DFT results

Formula & Case & Theory & Remark & Change in transition-state energy from the clean surface, with both energies relative to the gas [eV] \\
\hline
reaction RuCp2* → Ru(cyclo[CCHCHCHCH])(Cp)* + H* on Ru(0001) precovered with 1.9 (Cp) per nm² & 1.59 nm² cell & rev-vdW-DF2 & this method missed its lab check on clean surfaces' barriers; it binds differently on the clean surface & 0.31 \\
HF(ads) → F(ads) + H(ads) on Mo(110) with 7.1 F atoms per nm² preadsorbed & 1.12 nm² cell & RPBE//rev-vdW-DF2 & - & 0.59 \\